DFT results

DFT-HSE06 gives Ba on Hf's site next to interstitial Cu in monoclinic HfO2 (P21/c) (in its lowest form at each charge) (remark: not checked against measurements) a lowest principal value of the elastic dipole tensor for q = -3, E$_{F}$ = E$_{VBM}$ (positive = expansive) of 27.0 eV, a middle principal elastic dipole moment at charge -3, Fermi level at VBM (sign convention: positive expands the crystal) of 38.2 eV and a largest eigenvalue of the defect force-dipole tensor at charge -3, with the Fermi level at the valence band edge (positive when the defect expands the lattice) of 57.0 eV.